Computed values

AgZnGaSe3 (space group Cm) by MACE-MPA-0 (machine-learned potential) (remark: without LO-TO splitting) -> top optical phonon 240 cm⁻¹
MgZnSnAl2 (space group I4mm) by PBEsol -> lowest optical phonon at the zone centre (negative if imaginary) 18.28 cm⁻¹
SrCrF4 (space group I4/mcm), spins alternating (101) planes by M05-2X -> theoretical band gap 8.24 eV
Zn2Si2As3Sb (space group C2) by mTASK -> theoretical band gap 1.71 eV
BeLi2F4 (space group I-42m) by PBEsol+D3(BJ) -> hole mass (harmonic mean over directions) 1.950 m_e
Nb3SbO8F4 (space group Pmm2) by HSE06 -> theoretical band gap 3.54 eV
MnRu2Li (space group R-3m), at 3 GPa by r2SCAN -> net moment 0.00 μB per atom
rock salt ZrN by PBEsol -> energy of formation -1.97 eV per atom [expt.: formation enthalpy = -87 kcal/mol, or -1.89 eV/atom (298 K)]